{"compound": "indium monophosphide", "system": "Si–vacancy complex (Si_In–Va_In), charge -1, C1 symmetry, local vibrational mode: the 2nd highest of 7", "method": "DFT-r2SCAN", "remark": "a nearby empty level may soften the modes too much", "harmonic wavenumber [cm-1]": 396, "harmonic wavenumber (64-site cell, one k-point) [cm-1]": 398, "harmonic wavenumber (³⁰Si in place of ²⁸Si at the defect's Si) [cm-1]": 389}